DFT results

compound & space group & system & theory & remark & result \\
\hline
rutile SnO2 & P42/mnm & interstitial W & G0W0@r2SCAN + r2SCAN relaxation energies & a lower state may be missing; spin-orbit coupling matters here, and is left out; less sure for a partly filled d or f shell; an unsure finite-size correction; the host's gap may be too narrow; the guest may have taken a host atom's site; not converged with the cell's size; not checked against measurements & (6+/4+) transition level above the valence band 1.15 eV \\
alpha-quartz silicon dioxide & P3221 & Si-site Ce & G0W0@r2SCAN + r2SCAN relaxation energies & less sure for a partly filled d or f shell; the host's gap may be too narrow; not converged with the cell's size; not checked against measurements & acceptor ionization energy (0/1-) 5.39 eV \\